## La2Pt2In (space group P4/mbm)
DFT (r2SCAN) results
D(E_F): 0.64 per eV per atom

## MoMnGaC (space group P-6m2)
DFT (r2SCAN) results
molybdenum 4d occupation number per atom: 5.2
Mo 4d-band center vs. E_F (occupied states): -3.68 eV
manganese 3d occupation number per atom: 5.6
Mn 3d-band center vs. E_F (occupied states): -3.12 eV
gallium 4s occupation number per atom: 1.1
Ga 4s-band center vs. E_F (occupied states): -7.01 eV

## cerium oxyfluoride (space group P4/nmm)
r²SCAN+U results
electron DOS effective mass: 9.7 m_0
effective density of states at the conduction band edge at 300 K: 7.6e+20 cm⁻³
E(next same-spin CB) − E(lowest CB): 0.00 eV
spin splitting between the conduction band edges: 0.44 eV
effective hole mass: 21 m_0
m*_DOS,h: 11 m_0

## CaInN (space group P4/nmm)
DFT (r2SCAN) results
B_0: 77 GPa

## HfV2MoO6 (space group R3)
r²SCAN+U results
B_0: 194 GPa

## Mg2Rh5ZnB2 (space group P4/mbm)
DFT (r2SCAN) results
orbital-resolved DOS at E_F for Rh 4d (eV⁻¹ per Rh atom): 0.39
orbital-resolved DOS at E_F for Zn 3d (eV⁻¹ per Zn atom): 0.018
orbital-resolved DOS at E_F for B 2p (eV⁻¹ per B atom): 0.16

## Sr(BF4)3 (space group P63/m)
DFT (r2SCAN) results
V_zz at the Sr nucleus: -1.26 ×10²¹ V/m²
(V_xx − V_yy)/V_zz at the Sr site: 0.00
magnitude of the Sr quadrupole coupling constant: 9.28 MHz
highest nuclear quadrupole resonance frequency of strontium: 1.55 MHz
V_zz at the B nucleus: -0.25 ×10²¹ V/m²
(V_xx − V_yy)/V_zz at the B site: 0.58

## FePdBr4 (space group I-4)
r²SCAN+U+rVV10 results
maximum spin moment within an atomic sphere: 3.56 μ_B

## Cr3Fe (space group Cmmm)
DFT (r2SCAN) results
CIE L*: 77
a*: 1
b*: 1
chroma C*: 1

## Ti3Ni2Al3 (space group P-62m)
DFT (r2SCAN) results
titanium 3d occupation number per atom: 2.9
Ti 3d-band center vs. E_F (occupied states): -2.06 eV
nickel 3d occupation number per atom: 8.8
Ni 3d-band center vs. E_F (occupied states): -2.70 eV
aluminum 3p occupation number per atom: 2.5
Al 3p-band center vs. E_F (occupied states): -3.10 eV

## LaSnOS2 (space group P4/nmm)
DFT (r2SCAN) results
lanthanum 5d occupation number per atom: 1.2
La 5d-band center vs. E_F (occupied states): -2.85 eV
lanthanum 4f occupation number per atom: 0.2
La 4f-band center vs. E_F (occupied states): -1.96 eV
tin 5s occupation number per atom: 1.6
Sn 5s-band center vs. E_F (occupied states): -6.61 eV

## Hf2RuAu6 (space group C2/m)
DFT (r2SCAN) results
R(450 nm): 54 %
R(550 nm): 52 %
R(633 nm): 52 %
R(650 nm): 53 %